Calculated properties

rhombohedral SrHfO3 [R-3c], vanadium on the Hf site, 1 of 6 replaced by GGA-PBEsol -> substitution energy 3.50 eV
A15 Ta3Au [Pm-3n], Cr on the Au site, 1 of 8 replaced by r2SCAN meta-GGA -> substitution energy -0.22 eV